DFT results

Compound, Symmetry, Case, Theory, Remark, Result
formation of cyclo[CCHCHCHCHCH]* and H* from C6H6* on the (110) surface of W, -, -, optB88-vdW//rev-vdW-DF2, the same calculation in rev-vdW-DF2 missed its lab check, energy barrier for the surface reaction from the adsorbed initial state 0.87 eV; transition-state energy referenced to the vapour-phase reactant -1.42 eV
I in place of one Al atom 2.5 Å below the Al/Sc-terminated Al3Sc(111) surface, -, -, r2SCAN+rVV10 on rescaled rev-vdW-DF2 geometries, "the same calculation in rev-vdW-DF2 missed its lab check on pure metals; metastable, as the impurity lies over 1 eV lower away from the site", "substitutional formation energy E_f (μ_I from gaseous HI minus 1/2 H2, μ_Al from bulk solid Al) 1.85 eV; segregation energy relative to the equivalent site 4.9 Å below the surface (negative if this site is favored) -0.46 eV"
acetic acid adsorbed on amorphous HfO2 with 6.7 F per nm², -, "adsorbed as the whole molecule, 0.84 per square nanometre", RPBE-D3//r2SCAN+rVV10, "not checked against measurements; one small patch, and a learned potential made the glass; the surface is metastable, as it has a lower form; at best metastable, as a reacted form is lower in r2SCAN+rVV10; a bond of the surface opens", "adsorption energy, defined as E(adsorbate/surface) − E(surface) − E(free adsorbate) -1.26 eV"
GaN, F-43m, "slip by 1/2[1-10] on (111), in the shuffle set", r2SCAN, not checked against measurements, "unstable stacking fault energy γ_usf with relaxation only normal to the slip plane 2528 mJ/m²; position of the unstable stacking fault as a fraction of the slip vector (normal relaxation only) 0.5; theoretical shear strength from the maximum slope of the γ-surface slip path, with relaxation only perpendicular to the slip plane 26.05 GPa"
substitutional O at the Si site 5.0 Å below the Si/Ti-terminated TiSi(210) surface, -, axes b < c < a, RPBE on rescaled rev-vdW-DF2 geometries, the same calculation in rev-vdW-DF2 missed its lab check on pure metals, O_Si defect formation energy with chemical potentials from gas-phase H2O minus H2 for O and the elemental solid for Si 1.04 eV
amorphous Si3N4 with 4.3 NH2 and 4.3 NH per nm², -, "reaction N-H* + AlEt3 → N-AlEt2* + C2H6 (AlEt3 = triethylaluminium), 1.16 nm² cell, gas at 10 Pa", transition-state theory on ωB97M-V//r2SCAN+rVV10, r2SCAN+rVV10 missed its lab check on sticking probabilities; its edge-sharing tetrahedra may be unusually reactive; one patch of a glass that a learned potential made; the slab has a lower form, "log10(net TOF / s⁻¹) at 150 °C, without competing reactions -0.6; log10(net TOF / s⁻¹) at 250 °C, without competing reactions 1.9; log10(net TOF / s⁻¹) at 350 °C, without competing reactions 2.5; log10(net TOF / s⁻¹) at 450 °C, without competing reactions 1.8"
Ti(CH3NCH2) on Al-terminated γ-TiAl(110), -, -, optB88-vdW//rev-vdW-DF2, the same calculation in rev-vdW-DF2 missed its lab check, "formation energy referenced to solid Ti and gas-phase CH4, NH3 and H2 1.04 eV"
bare Mo(110), -, "C atom (in C4H10Al; bonded to 2 H, C and Al, and to Mo of the surface) of reacted AlEt3 (split into C4H10Al (on Mo) and C2H5 (on Mo)), coverage 0.89 per nm²", r2SCAN ΔSCF on r2SCAN+rVV10 geometries, "its lab check passed, but had no case like this; other products may be lower", C 1s core-level binding energy relative to E_F (calibrated against one experimental peak) 283.62 eV
the gas-phase ion-pair formation e⁻ + AlH2F → AlHF⁺ + H⁻ + e⁻, -, -, PBE0-D3(BJ)//ωB97X-D3(BJ), not checked against measurements, thermodynamic threshold energy at 0 K 10.65 eV
clean Si(001)-(2×1) under +1.5% biaxial strain, -, "reaction SiHCl3(g) → SiHCl2* + Cl* (dissociative adsorption; the two halves go to the two atoms of one dimer) at whichever two nearby dimer atoms give the lowest path (bare Si and bare Si), in-plane supercell area 2.44 nm²", r2SCAN+rVV10, this method missed its lab check on barriers; a barrierless path may exist, E_a from the adsorbed state 0.12 eV; E_TS relative to separated reactants -0.27 eV; barrier for the reverse reaction 2.20 eV; overall energy barrier (largest rise from any state to a later one) 0.12 eV
a-In–Ga–Zn–O with cation ratio In:Ga:Zn = 1:2:1, -, "O atom (bonded to 1 Ga and 2 Zn; 2.84 Å from the defect) at an O vacancy holding one H (charge +1; as H on metal; the missing O was bonded to 3 Ga; nearest metals Ga at 1.7 Å, Ga at 2.7 Å, Zn at 3.2 Å, Ga at 3.3 Å and Zn at 3.5 Å)", r2SCAN, "not checked against measurements; a learned potential made the glass; without the cell's charged background, about 0.2 eV higher per unit of positive charge; with the core hole its sign may differ", "initial-state chemical shift of the O 1s binding energy from its mean in the defect-free film -0.46 eV; O 1s binding energy shift without final-state effects, relative to the same atom in the absence of the defect 0.09 eV"
dissociative attachment process e + SnHBr → H⁻ + SnBr in the gas phase, -, -, r2SCAN-D4//ωB97X-D3(BJ), not checked against measurements, thermodynamic threshold energy at 0 K 1.76 eV
TiCl4 adsorbed on bare anatase TiO2(101), -, "coverage 0.86 per nm², intact", ωB97M-V//r2SCAN+rVV10, not checked against measurements, "adsorption energy, defined as E(adsorbate/surface) − E(surface) − E(free adsorbate) -1.74 eV"
H2 adsorbate on a clean TiN(100) substrate, -, "adsorbed as the whole molecule, 0.86 per square nanometre", r2SCAN+rVV10, -, shortest H(adsorbate)-Ti(surface) bond length 2.25 angstrom; largest adsorption-induced change in H-H bond length 0.015 angstrom
the gas-phase reaction Ca(OMe)2 → Ca(OMe) + OMe, -, -, ωB97M(2)//PBE0-D3(BJ), not checked against measurements, bond dissociation energy at 298 K (as an enthalpy) 388.5 kJ/mol
"ZrCp(NMe2)3 adsorbed on hydroxylated wurtzite ZnO(10-10), with 3.0 terminal OH, 3.0 bridging OH and 3.0 H2O per nm²", -, "coverage 0.75 per nm², reacted: ZrC11H24N3 (with H from the surface, on O)", ωB97M-V//r2SCAN+rVV10, not checked against measurements; other products may be lower, "reactive chemisorption energy, gas-phase reference (negative = exothermic) -1.83 eV"
clean α-Al2O3(0001), -, "surface O atom (bonded to 5 Al; 2.2 Å below the adsorbate-free surface's top heavy atom; one of 2 alike) beside the adsorbed product of the step HfCl4 → HfCl3* + Cl*, coverage = 0.73/nm2", r2SCAN on r2SCAN+rVV10 geometries, the product may have lower forms, "Bader atomic charge q(O) in the electronic ground state -1.70 e; Bader charge on O in the core-hole state, including the charge of the hole -0.99 e; difference between the highest and lowest initial-state O 1s shifts of like atoms 0.12 eV"
"dissociative electron ionization of gaseous (LiBr)2 to LiBr⁺, neutral LiBr and 2 electrons", -, -, r2SCAN-D4//ωB97X-D3(BJ), not checked against measurements, thermodynamic threshold energy at 0 K 11.05 eV
H-terminated Si(001)-(2×1) slab with both in-plane lattice constants changed by +1.5%, -, "neutral Sn atom on Si's site, A_cell = 2.44 nm²", HSE06-D3(BJ)//r2SCAN+rVV10, "its k-points omit Γ, so the gap may be too wide", "calculated gap of the thin slab with its surface states (with Sn in the third atomic layer (between the dimer rows)) 1.69 eV; highest occupied level of the slab (with Sn in the third atomic layer (between the dimer rows), relative to vacuum) -5.22 eV; lowest unoccupied level of the slab (with Sn in the third atomic layer (between the dimer rows), relative to vacuum) -3.54 eV; calculated gap of the thin slab with its surface states (with Sn in the third atomic layer (under a dimer row)) 1.69 eV; highest occupied level of the slab (with Sn in the third atomic layer (under a dimer row), relative to vacuum) -5.24 eV; lowest unoccupied level of the slab (with Sn in the third atomic layer (under a dimer row), relative to vacuum) -3.54 eV"
AlH2F* on Al-terminated RuAl(100), -, -, rev-vdW-DF2, -, "ΔE_ZPE,ads 0.07 eV; sum of net atomic Bader charges over the adsorbate -0.43 e; adsorbate-induced work function change, one adsorbate per 1.07 nm² 0.52 eV; largest harmonic frequency of the adsorbed species 1826 cm^-1"
Mo(CO)(ads) on β-Mo2N(001) (Mo/N-term.), -, -, optB88-vdW//rev-vdW-DF2, the same calculation in rev-vdW-DF2 missed its lab check, "formation energy referenced to solid Mo and gas-phase CH4, H2O and H2 2.50 eV"
tetragonal SrAg2Ge2, I4/mmm, "orientation-averaged, single crystal, diffuse surface scattering (p = 0)", r2SCAN + SOC + a Boltzmann size-effect model, not checked against measurements; its bulk resistivity comes from a calculation that missed its lab check, resistivity of a 5 nm wide square wire at 295 K 46.1 μΩ·cm; resistivity of a 10 nm wide square wire at 295 K 29.6 μΩ·cm; resistivity of a 20 nm wide square wire at 295 K 21.3 μΩ·cm; resistivity of a 50 nm wide square wire at 295 K 16.3 μΩ·cm
rhombohedral ZnInGaO4, R3m, tantalum incorporated on the gallium sublattice (Ta_{Ga}), DD-RSH-CAM, a further charge may be stable, highest stable defect charge state 2 e; lowest thermodynamically stable charge state 0.00 e
the gas-phase oxidative addition Ni(CO)3 + HI → NiHI(CO)3, -, -, ωB97M-V//ωB97X-D3(BJ), this method missed its lab check on activation energies; one step's saddle wasn't found in DFT, "TS enthalpy at 298 K relative to separated reactants (singlet pathway, step 2 of 2) 8.9 kJ/mol"
Ruddlesden-Popper phase Sr4Ti3O10, -, "(001) film clamped to the lattice of SrVO3, space group Cmce, the ideal Ruddlesden-Popper cell's axes a ≤ b", PBEsol, the same calculation in r2SCAN+rVV10 missed its lab check; r2SCAN+rVV10 missed a lab check of how strain shifts anatase's soft mode, soft-mode frequency ω_s in the a direction 124 cm^-1; soft-mode wavenumber along b 124 cm^-1; soft-mode frequency (E ∥ c) 191 cm^-1; relative contribution of the soft mode to the lattice dielectric constant along a 0.16; fraction of the b-axis ionic permittivity due to the soft mode 0.16; ratio of the soft-mode dielectric strength to the ionic permittivity along c 0.41
gas-phase dissociative ionization e⁻ + TMDSO → CH3SiHOSiH(CH3)2⁺ (rearranged) + CH3 + 2 e⁻, -, "parent molecule: 1,1,3,3-tetramethyldisiloxane", r2SCAN-D4//ωB97X-D3(BJ), not checked against measurements, thermodynamic threshold energy at 0 K 9.85 eV
aqueous complexation reaction [In(H2O)6]³⁺ + SO4²⁻ = [In(SO4)(H2O)5]⁺ + H2O, -, "ligand, in any protonation state: sulfate", ωB97M-V/C-PCM//B3LYP-D4 with no outer waters, the same calculation in ωB97M-V/SMD missed its lab check, log K for binding at 25 °C 26.8
the gas-phase dissociative ionization e⁻ + W(CO)4(NCMe) → W(CO)3(NCMe)⁺ + CO + 2 e⁻, -, NCMe: acetonitrile, ωB97M-V//ωB97X-D3(BJ), not checked against measurements; far from the other functionals, thermodynamic threshold energy at 0 K 8.39 eV
neutral Pd atom interacting with a neutral Bi atom in vacuum, -, "ΔE = E_pair − ΣE_atom, lowest electronic state identified", scalar-relativistic ωB97M-V, not checked against measurements, energy relative to the separated atoms at R = 0.4 Å 8448.7 eV; energy relative to the separated atoms at R = 0.45 Å 5911.5 eV; energy relative to the separated atoms at R = 0.5 Å 4277.0 eV; energy relative to the separated atoms at R = 0.6 Å 2402.9 eV; energy relative to the separated atoms at R = 0.7 Å 1395.6 eV; energy relative to the separated atoms at R = 0.8 Å 830.3 eV
c-In2O3, -, "Cl_{i} migration, path: the lowest for long-range travel, charge +1", PBEsol, not checked against measurements, migration barrier E_m 1.13 eV
"monoclinic (P21/c) HfO2 with Y on 12.5% of the cation sites, Ti on 6.25% of the cation sites and compensating vacancies on 3.12% of the O sites", -, "stress-free, one quasi-random Hf26Y4Ti2O62 cell", LDA, not checked against measurements, average ion-clamped dielectric constant ε_∞ 4.94
gas-phase ligand exchange InCp + AlH3 → InH + AlH2Cp, -, -, collision-limit rate theory on PW6B95-D3(BJ)//ωB97X-D3(BJ), "not checked against measurements; no saddle was found, and the real rate may be far lower; one step's saddle wasn't found in DFT", upper bound on log10 k_HPL at 100 °C (k in cm³/molecule/s) -19.6; upper bound on log10 k_HPL at 200 °C (k in cm³/molecule/s) -17.3; upper bound on log10 k_HPL at 300 °C (k in cm³/molecule/s) -15.8; upper bound on log10 k_HPL at 400 °C (k in cm³/molecule/s) -14.7